First-principles data

Within DD-PBE0, F_O in a-InGaZnO$_{4}$ (at an O site originally bonded to Ga at 1.81 Å, Zn at 2.00 Å, In at 2.10 Å) (remark: a learned potential made the glass; not checked against measurements; one site in one model; includes a lasting rearrangement of the glass) is found to have a (+/−) level's depth below the conduction band minimum of -0.41 eV.